Calculated properties

Al₄GaIn₅Sb₁₀ (Pm, #6) / DFT-PBEsol / enthalpy of mixing ΔH_mix from the Cm end members Ga₃Al₂Sb₅ and In₃Al₂Sb₅: 2.273 meV atom⁻¹